Computed values

Task: estimate the PBE+D3(BJ) result for Cd2Zn2Te3Se (R3m) (remark: doubtful: it includes the strain energy of another functional's geometry).
Answer: energy of mixing from CdZnTe2 and CdZnSe2 in the R3m structure 32.31 meV/atom